Simulation summary

[HSE] strontium pyrotantalate (Cmc2₁): calculated electronic band gap = 4.49 eV [experimental value: Sr2Ta2O7 (Cmcm): band gap = 4.6 eV (powder)]